{"compound": "step in which adsorbed MoBr₂ and adsorbed H react to give adsorbed MoBr and adsorbed HBr on Mo(111)", "method": "optB88-vdW//rev-vdW-DF2", "remark": "the same calculation in rev-vdW-DF2 missed its lab check; probably too high; no saddle, and the path may rise further; the top lies below the separated reactants or products", "top of the proposed energy profile, referenced to the individually adsorbed reactants [eV]": 2.33}